Computed values

NiAs-type MnSb in P63/mmc, no. 194 was studied in r2SCAN, where its electric field gradient Vzz at Mn equals -2.87 ×10²¹ V/m², its quadrupole asymmetry parameter for manganese equals 0.00, its magnitude of CQ(Mn) equals 22.9 MHz, its highest nuclear quadrupole resonance frequency of manganese equals 6.88 MHz, its electric field gradient Vzz at Sb equals 3.85 ×10²¹ V/m² and its quadrupole asymmetry parameter for antimony equals 0.00. Within r2SCAN, tetragonal Ba2SrPt2 in P4/mbm, no. 127 is found to have an electric field gradient Vzz at Ba of -5.88 ×10²¹ V/m², a quadrupole asymmetry parameter for barium of 0.52, a magnitude of CQ(Ba) of 33.5 MHz, a highest nuclear quadrupole resonance frequency of barium of 17.5 MHz, an electric field gradient Vzz at Sr of 4.37 ×10²¹ V/m² and a quadrupole asymmetry parameter for strontium of 0.00. langasite-type Sr3Ga3TaSi2O14 was studied in r2SCAN, where its electric field gradient Vzz at Si equals -2.65 ×10²¹ V/m² and its quadrupole asymmetry parameter for silicon equals 0.00. tetragonal CaAuAl3 in I4mm, no. 107 was studied in r2SCAN, where its electric field gradient Vzz at Ca equals 1.85 ×10²¹ V/m², its quadrupole asymmetry parameter for calcium equals 0.00, its magnitude of CQ(Ca) equals 1.83 MHz and its highest nuclear quadrupole resonance frequency of calcium equals 0.392 MHz. tetragonal Y4ZrAg5 in P4/mmm, no. 123 was studied in r2SCAN, where its electric field gradient Vzz at Zr equals 3.15 ×10²¹ V/m², its quadrupole asymmetry parameter for zirconium equals 0.00, its magnitude of CQ(Zr) equals 13.4 MHz and its highest nuclear quadrupole resonance frequency of zirconium equals 4.02 MHz. orthorhombic CaPdZn2 in Pnma, no. 62 was studied in r2SCAN, where its electric field gradient Vzz at Ca equals 2.18 ×10²¹ V/m², its quadrupole asymmetry parameter for calcium equals 0.88, its magnitude of CQ(Ca) equals 2.15 MHz, its highest nuclear quadrupole resonance frequency of calcium equals 0.422 MHz, its electric field gradient Vzz at Pd equals 10.7 ×10²¹ V/m² and its quadrupole asymmetry parameter for palladium equals 0.26. Within r2SCAN+U+rVV10, monoclinic NaMn2InBr6 in C2/c, no. 15 is found to have an electric field gradient Vzz at Na of -0.57 ×10²¹ V/m², a quadrupole asymmetry parameter for sodium of 0.09, a magnitude of CQ(Na) of 1.44 MHz, a highest nuclear quadrupole resonance frequency of sodium of 0.720 MHz, an electric field gradient Vzz at Mn of 2.38 ×10²¹ V/m² and a quadrupole asymmetry parameter for manganese of 0.64. Within r2SCAN, scheelite-type PbWO4 in I41/a, no. 88 is found to have an electric field gradient Vzz at Pb of -3.77 ×10²¹ V/m², a quadrupole asymmetry parameter for lead of 0.00, an electric field gradient Vzz at W of 11.5 ×10²¹ V/m², a quadrupole asymmetry parameter for tungsten of 0.00, an electric field gradient Vzz at O of 2.25 ×10²¹ V/m² and a quadrupole asymmetry parameter for oxygen of 0.98. Within r2SCAN+rVV10, triclinic C7H5Br2NO2 in P-1, no. 2 is found to have an electric field gradient Vzz at N of -10.1 ×10²¹ V/m², a quadrupole asymmetry parameter for nitrogen of 0.80, a magnitude of CQ(N) of 4.99 MHz and a highest nuclear quadrupole resonance frequency of nitrogen of 4.73 MHz. Within r2SCAN+rVV10, C24H22Cl2N4O6 in P-1 is found to have an electric field gradient Vzz at Cl of 34.9 ×10²¹ V/m², a quadrupole asymmetry parameter for chlorine of 0.12, a magnitude of CQ(Cl) of 68.9 MHz and a highest nuclear quadrupole resonance frequency of chlorine of 34.6 MHz. Within r2SCAN, orthorhombic ZnTiO3 in Cmc21, no. 36 is found to have an electric field gradient Vzz at Zn of 5.73 ×10²¹ V/m², a quadrupole asymmetry parameter for zinc of 0.93, a magnitude of CQ(Zn) of 16.9 MHz, a highest nuclear quadrupole resonance frequency of zinc of 4.52 MHz, an electric field gradient Vzz at Ti of 2.03 ×10²¹ V/m² and a quadrupole asymmetry parameter for titanium of 0.61. Within r2SCAN+rVV10, monoclinic KNH2SeO3 in P21/c, no. 14 is found to have an electric field gradient Vzz at K of 2.02 ×10²¹ V/m², a quadrupole asymmetry parameter for potassium of 0.74, a magnitude of CQ(K) of 2.95 MHz, a highest nuclear quadrupole resonance frequency of potassium of 1.60 MHz, an electric field gradient Vzz at N of -8.22 ×10²¹ V/m² and a quadrupole asymmetry parameter for nitrogen of 0.73. Within r2SCAN, tetragonal Ba3Bi2O6 in I4/mmm, no. 139 is found to have an electric field gradient Vzz at Bi of -49.8 ×10²¹ V/m², a quadrupole asymmetry parameter for bismuth of 0.00, a magnitude of CQ(Bi) of 508 MHz and a highest nuclear quadrupole resonance frequency of bismuth of 84.7 MHz. Within r2SCAN, NaPbO(AsO4) in C2/c is found to have an electric field gradient Vzz at As of -1.77 ×10²¹ V/m², a quadrupole asymmetry parameter for arsenic of 0.42, a magnitude of CQ(As) of 13.3 MHz and a highest nuclear quadrupole resonance frequency of arsenic of 6.83 MHz. Within r2SCAN+rVV10, CuSb2 in P-3m1 is found to have an electric field gradient Vzz at Cu of 0.78 ×10²¹ V/m², a quadrupole asymmetry parameter for copper of 0.00, a magnitude of CQ(Cu) of 4.14 MHz, a highest nuclear quadrupole resonance frequency of copper of 2.07 MHz, an electric field gradient Vzz at Sb of 11.6 ×10²¹ V/m² and a quadrupole asymmetry parameter for antimony of 0.00. Within r2SCAN+U, Li3Mn3CrO8 in C2/m is found to have an electric field gradient Vzz at Cr of -2.26 ×10²¹ V/m², a quadrupole asymmetry parameter for chromium of 0.89, a magnitude of CQ(Cr) of 8.21 MHz and a highest nuclear quadrupole resonance frequency of chromium of 4.61 MHz.